Calculated properties

r2SCAN+rVV10 run on GeTeSe [P1], T/K = 600 finished: median phonon group velocity (heat-carrying modes, κ_max direction) = 1.4 km s⁻¹, median relaxation time of heat-carrying phonons along the highest-κ direction = 3.0 ps
r2SCAN+rVV10 run on Cd5SeS4 [R3m] finished: axial strain εa (%) at a volume strain of 1% = 0.34, % change in c per 1% change in cell volume = 0.33